First-principles data

compound	symmetry	system	functional	remark	result
gas-phase dissociative ionization e⁻ + CuCp(OH2) → Cu(OH2)⁺ + Cp + 2 e⁻	-	-	PBE0-D3(BJ)//ωB97X-D3(BJ)	not checked against measurements	0 K thermochemical threshold energy 9.18 eV
amorphous Si3N4 with 4.3 NH2 and 4.3 NH per nm²	-	(cyclopentadienyl)tris(dimethylamido)hafnium adsorbed on a full inhibitor layer of hexafluoroacetylacetone (enol) (bound by Hhfac + NH2* → C5HO2F6* + NH3; 1.7 per nm²), 1.16 nm² cell	transition-state theory on r2SCAN+rVV10	not checked against measurements; one patch of a glass that a learned potential made; the slab has a lower form; with estimated vibrations	log10 of the molecular desorption rate constant in s⁻¹ at 150 °C 11.9
gas-phase reaction MnH(CO)₃⁻ → Mn(CO)₃ + H⁻	-	-	ωB97M-V//ωB97X-D3(BJ)	not checked against measurements; spin-contaminated	dissociation energy D_0 3.29 eV
a-In–Ga–Zn–O with cation ratio In:Ga:Zn = 4:1:1	-	O atom (of a hydroxyl; neighbours Ga at 1.85 Å (which has 4 O), In at 2.16 Å (4 O); H at 1.007 Å; 1.01 Å from the defect) at an O vacancy holding two H (charge +2; as one H on metal and a hydroxyl; the missing O was bonded to 2 In, 1 Ga and 1 Zn; nearest metals In at 1.6 Å, Ga at 2.4 Å, In at 2.5 Å, Zn at 2.8 Å and In at 3.7 Å)	HSE06 on r2SCAN geometries	such values missed their lab check; a learned potential made the glass	NQCC C_Q for ¹⁷O 5.63 MHz; asymmetry parameter η of the electric field gradient tensor 0.59
Br-atom loss on electron ionization of gaseous NHBr (products: NH⁺ + Br + 2 e⁻)	-	-	ωB97M-V//ωB97X-D3(BJ)	not checked against measurements; a ground state's spin is unsure	0 K thermochemical threshold energy 15.53 eV
an O vacancy with added N near the interface of amorphous Al2O3 on amorphous InGaZnO4	-	1.4 Å into the amorphous Al2O3 from interface 2	HSE	one site in one model; a metastable level; the glass itself may hold the carrier; this method missed its lab check	thermodynamic transition level ε(+1/0) relative to the valence band maximum of amorphous InGaZnO₄ 0.82 eV
a shorted capacitor of polar (Pca21) ZrO2 (111) between Ti(0001) electrodes	-	6 cation planes thick, hcp Ti strained to fit the film, single domain, polarization counted from cubic fluorite	r2SCAN+rVV10	not checked against measurements	bulk ⟨Δz⟩ (mean out-of-plane polar cation–anion offset) 0.17 Å
Zr₂Ni₃Si₄	Cmce, no. 64	after r2SCAN structural relaxation, unit cell with a < c < b	LAK	-	ballistic conductance per unit area across the (001) plane 0.373 ×10¹⁵ S/m²; ballistic conductance per unit area across the (100) plane 0.436 ×10¹⁵ S/m²; ballistic conductance per unit area across the (010) plane 0.236 ×10¹⁵ S/m²; ballistic conductance per unit area across the (110) plane 0.424 ×10¹⁵ S/m²; ballistic conductance per unit area across the (101) plane 0.413 ×10¹⁵ S/m²; ballistic conductance per unit area across the (011) plane 0.355 ×10¹⁵ S/m²
InP	F4̄3m, no. 216	uniaxial tension along [111] superimposed on a constant hydrostatic tensile stress of 2 GPa, other stress components relaxed, stress and strain relative to the hydrostatic state	RPBE	-	true tensile stress σ at ε = 12.5% 6.96 GPa; true tensile stress σ at ε = 13.8% 6.88 GPa; true tensile stress σ at ε = 15% 6.61 GPa
Mo(110)/a-SiO₂/Mo(110) MIM structure with 1.8 added oxygen atoms per nm²	-	Si atom (bonded to 4 O at 1.61 to 1.68 Å; 4.5 Å into the amorphous SiO2 from the electrode's outer plane) in a stack	PBEsol ΔSCF on r2SCAN geometries	atoms' shifts narrowly missed their lab check; one small model of the interface; the stack has a lower, rebuilt form; the shift's zero is unsure by a few tenths of an eV; the frozen core made Si's shifts 12% too large in test molecules	Si 2p binding energy shift relative to the average in amorphous SiO₂ at 3 to 5.5 Å from the metal 0.02 eV; initial-state Si 2p core-level BE shift (zero at the mean line 3–5.5 Å from the metal in amorphous SiO₂) 0.20 eV; Si 2p final-state shift vs. the mean BE in a-SiO₂ at 3–5.5 Å from the metal -0.18 eV
fragmentation of a free ZnF molecule into atomic zinc and the F⁻ anion upon electron capture	-	-	r2SCAN-D4//ωB97X-D3(BJ)	not checked against measurements	0 K thermochemical threshold energy -0.17 eV
an O vacancy with added N near the interface of amorphous Al2O3 on amorphous InGa3Zn2O8	-	0.4 Å into the amorphous Al2O3 from interface 2	HSE	one site in one model	total spin magnetization in charge state +2 1 μ_B; length of the shortest bond formed by the N atom, with O, charge state +2 1.329 Å; IAO-based partial atomic charge on N at total charge +2 -0.39 e; Hirshfeld spin population of the most spin-polarized atom, N, charge state +2 0.50 μ_B
gas-phase reaction NCCHO → NCCO + H	-	-	rev-vdW-DF2//PBE0-D3(BJ)	not checked against measurements	ΔrH(298 K) 362.7 kJ/mol
gaseous W(C2H4)(CO)4⁺	-	doublet, cation of: tetracarbonyl(ethylene)tungsten	ωB97X-D3(BJ)	-	charge on the W atom from Hirshfeld population analysis (HPA) 0.34 e; net Hirshfeld charge on the ethylene ligand 0.19 e; lowest net charge of one carbonyl ligand from Hirshfeld population analysis 0.10 e; highest Hirshfeld charge on any carbonyl ligand 0.15 e; Hirshfeld atomic spin population of tungsten 0.60; Hirshfeld spin population on the ethylene ligand 0.02
bare tungsten(110)	-	bis(diethylamino)silane adsorbed, 1.13 nm² periodic slab, gas held at 10 Pa	transition-state theory on r2SCAN+rVV10	crowded by its periodic images	log10 of the fractional coverage of physisorbed or chemisorbed intact molecules in equilibrium with the gas at 250 °C, not counting reactions 0.0
Hf_Mo defect 5.0 Å beneath the Si-terminated surface of tetragonal MoSi₂(112)	-	-	r2SCAN+rVV10 on rescaled rev-vdW-DF2 geometries	the same calculation in rev-vdW-DF2 missed its lab check on pure metals	E_f(Hf_Mo) with respect to solid Hf and Mo 1.34 eV
H-atom loss on electron ionization of gaseous RuH₂(CO)₃ (products: RuH(CO)₃⁺ + H + 2 e⁻)	-	-	r2SCAN-D4//ωB97X-D3(BJ)	not checked against measurements	0 K thermochemical threshold energy 10.34 eV
alpha-quartz SiO₂	P3₂21, no. 154	Sc_Si center, total magnetization (μB): 2 for q = +1, 1 for q = 0, metastable minimum for q = +1	HSE06 + one-dimensional multiphonon theory	the same atoms are lower as another defect; the carrier changes its orbital on the way; from an extrapolated curve; such values missed their lab check badly, and real capture can be far faster	direct multiphonon hole capture cross-section at room temperature, charge state 0 4.8e-16 cm²; direct multiphonon hole capture cross-section at 150 K, charge state 0 3.7e-16 cm²; direct multiphonon hole capture cross-section at 450 K, charge state 0 6.8e-16 cm²; direct multiphonon rate coefficient for hole capture at room temperature into the defect with initial charge q = 0 2.7e-09 cm³/s; thermal activation energy of σp near 300 K, hole capture by the defect in charge state 0 0.02 eV
β-Ga2O3 (C2/m) with Ce on 4.17% of the Ga sites (1.6×10²¹ cm⁻³)	-	periodic array of neutral dopants, site beside 6 O, at the undoped r2SCAN lattice, site symmetry m, no spin-orbit coupling	HSE06 on r2SCAN geometries	not checked against measurements	theoretical average minority-spin in-gap impurity band energy relative to the VBM 0.13 eV; theoretical minimum energy E_min of the impurity-derived minority-spin gap states (vs. VBM) 0.06 eV; theoretical top of the minority-spin in-gap impurity band relative to the VBM 0.15 eV; percentage occupancy of the spin-down (minority) impurity band in the gap 100 %; Ce contribution to the minority-spin impurity band in the band gap 7 %; in-gap IB weight on the NN atoms of Ce (minority spin, ↓) 54 %
HfO₂:Al,Sc (antipolar Pbca, Al = 3.12% of cations, Sc = 3.12% of cations, compensating V_O = 1.56% of O sites)	-	cell and ions relaxed to zero stress, single Hf₃₀AlScO₆₃ SQS cell	r2SCAN+rVV10	not checked against measurements	smallest pseudocubic lattice constant 4.988 Å; intermediate pseudocubic lattice constant 5.030 Å; pseudocubic long-axis length 5.206 Å
C substituting for Si at the coincidence interface of Si-terminated NiSi2(111) with Ti-terminated TiN(111)	-	solute on the most open Si site, one per 0.88 nm², 7:12 cell match, 10.9° rotation, TiN strain -2.8% and -2.8%	r²SCAN	not checked against measurements; an idealized interface, with no sites tried inside the TiN	E_seg relative to a substitutional site in bulk NiSi₂ (negative if bound) -0.83 eV
LaPt₂Si₂	P4/nmm, no. 129	r2SCAN-optimized geometry	PBEsol + Boltzmann transport with a constant mean free path	not checked against measurements	Δρ⊥/ρ0 (orbital, averaged over three axes, Bλ = 100 T·nm) 2.8 %; Δρ⊥/ρ0 (orbital, averaged over three axes, Bλ = 1000 T·nm) 62 %; orbital contribution to the longitudinal magnetoresistance at Bλ = 100 T nm, averaged over x, y and z 1.0 %; orbital contribution to the longitudinal magnetoresistance at Bλ = 1000 T nm, averaged over x, y and z 16 %
the gas-phase dissociation SO2Br⁺ (rearranged) → SOBr⁺ + O	-	-	ωB97M-V//ωB97X-D3(BJ)	not checked against measurements	dissociation energy D_0 3.45 eV
non-crystalline Si₄O₅N₂	-	reaction Si-O + NH3 → Si-NH2 + H-O of one molecule with one Si-O bond, for one representative 1.61 Å Si–O bond, attacked Si coordinated by 3 O and 1 N, leaving O by 2 Si, Si–O–Si angle 149°	transition-state theory on r2SCAN+rVV10	not checked against measurements; a learned potential made the glass; no tunnelling or back reaction	log10(A/s⁻¹) at 25 °C (ZPE term included in A) 14.0; log10 of the rate constant in s⁻¹ from the pre-reaction complex at 400 °C -4.9; log10(r/s⁻¹) for the per-bond rate r at 400 °C and an equilibrium gas pressure of 1 bar -15.6; log10(A/s⁻¹) at 400 °C (ZPE term included in A) 13.3; log10 of the rate constant in s⁻¹ from the pre-reaction complex at 900 °C 2.7; log10(r/s⁻¹) for the per-bond rate r at 900 °C and an equilibrium gas pressure of 1 bar -6.7
regular Al-O bond near the a-Al₂O₃/a-InGaZn₄O₇ interface	-	0.9 Å into the amorphous Al2O3 from interface 1, total charge 0, reaction: Al-O + H2 → Al-H + H-O	RPBE + transition-state theory with a kT/h prefactor	one path at one site in one model; not checked against measurements	log10(k_reverse [s⁻¹]) at 125 °C, incl. ZPE 7.3; log10(k_reverse [s⁻¹]) at 400 °C, incl. ZPE 9.8
LaIrIn₂	Cmcm, no. 63	after r2SCAN structural relaxation, unit cell with a < c < b	r2SCAN+SOC	-	resistivity–mean free path product for transport along a, constant-λ approximation 20.4 ×10⁻¹⁶ Ω m²; product of bulk resistivity and electron mean free path for current along b, with constant mean free path 22.5 ×10⁻¹⁶ Ω m²; ρ₀λ product along c (constant mean free path approximation) 18.0 ×10⁻¹⁶ Ω m²; resistivity-mean free path product ρλ in the constant-λ approximation (from the orientationally averaged conductivity) 20.1 ×10⁻¹⁶ Ω m²
isolated slab with 8 metal-atom layers built from bulk P42/nmc HfO₂ in the (112) orientation	-	3 adsorbed NH₃ per face per 36 Å² surface unit cell, indices based on a 3.6 × 3.6 × 5.2 Å unit cell	one-shot HSE06 on r2SCAN+rVV10 orbitals and geometries	not checked against measurements; the film left that phase as it relaxed, and what it became depends on the search; some molecules are loosely bound and turn easily; sensitive to the arrangement of H; the k-mesh can miss a band edge	ionization energy averaged over both surfaces 5.80 eV; mean electron affinity of the two faces 0.77 eV; theoretical band gap Eg (counting any surface states) 5.04 eV
layered perovskite Sr₃Ti₂O₇ (Ruddlesden-Popper) with 1 La and 1 Na in place of Sr for every 2 formula units	-	lowest arrangement found, stress-free, space group P1, the ideal Ruddlesden-Popper cell's axes a ≤ b	r2SCAN+rVV10	this method missed its lab check; the cell is polar, so this may be a frozen ferroelectric's response	soft-mode frequency along the a axis 47 1/cm; b-axis soft-mode frequency 55 1/cm; frequency of the soft mode polarized along c 182 1/cm; ratio of the soft-mode dielectric strength to the ionic permittivity along a 0.10; fraction of the b-axis ionic permittivity due to the soft mode 0.27; soft-mode fraction of the ionic dielectric constant along c 0.10
amorphous InGaZnO₄ (a-InGaZnO₄)	-	Zn atom (bonded to 5 O; 2.78 Å from the defect) at an O vacancy (charge +2; the missing O was bonded to 1 In and 2 Ga; nearest metals Ga at 1.9 Å, Ga at 2.2 Å, In at 2.3 Å, Zn at 2.8 Å and Zn at 2.9 Å)	r²SCAN	not checked against measurements; a learned potential made the glass; without the cell's charged background, about 0.2 eV higher per unit of positive charge; with the core hole its sign may differ	initial-state ΔBE(Zn 1s) vs. the Zn mean in the defect-free film -0.42 eV; Zn 1s binding energy shift in the initial-state approximation, relative to the same atom without the defect -0.26 eV
the gas-phase reaction Ga(NH2)(NMe2)2 → Ga(NMe2)2 + NH2	-	-	a collision-limit estimate on ωB97M-V//PBE0-D3(BJ)	not checked against measurements	upper-limit estimate of log10(k∞ / s⁻¹) at T = 200 °C -22.4; upper-limit estimate of log10(k∞ / s⁻¹) at T = 300 °C -15.3; upper-limit estimate of log10(k∞ / s⁻¹) at T = 400 °C -10.3
native oxide of Co metal (wurtzite CoO(0001) model, 5.7 bridging OH groups per nm²)	-	reaction HfCp(OMe)3 → Hf(C5H5)(OMe)2* + OMe* (HfCp(OMe)3 = (cyclopentadienyl)trimethoxohafnium), 1.40 nm² periodic slab, gas held at 10 Pa	transition-state theory on HSE06-D3(BJ)//r2SCAN+rVV10	r2SCAN+rVV10 missed its lab check on sticking probabilities; includes a rearrangement of the surface; other bonds change too; the product can fall back, so it assumes a further step that takes 1 s; the saddle may be that of another motion; with estimated vibrations	log10 of the net rate per site in s⁻¹ at 150 °C, ignoring competing reactions 1.7; log10 of the net rate per site in s⁻¹ at 250 °C, ignoring competing reactions 0.5; log10 of the net rate per site in s⁻¹ at 350 °C, ignoring competing reactions -2.6; log10 of the net rate per site in s⁻¹ at 450 °C, ignoring competing reactions -4.9
boron at the [11̄0] tilt Σ11 (113) symmetric coincidence-site-lattice grain boundary in FCC Ir	-	solute coverage of one atom per 0.86 nm²	GGA-PBEsol	the same calculation in r2SCAN missed its lab check	min E_seg vs. interstitial solute in bulk Ir (E_seg < 0: segregation favored) -1.25 eV